Computed values

Y2Ga2Al in Immm
functional: r²SCAN
interband ε2 (0.5 eV): 26
interband ε2 (0.75 eV): 25
interband ε2 (1 eV): 29
interband ε2 (1.25 eV): 21
interband ε2 (1.5 eV): 18
interband ε2 (2 eV): 16

Ag5ZnGa6 in C2/m
functional: r²SCAN
interband ε2 (0.5 eV): 130
interband ε2 (0.75 eV): 58
interband ε2 (1 eV): 33
interband ε2 (1.25 eV): 25
interband ε2 (1.5 eV): 22
interband ε2 (2 eV): 16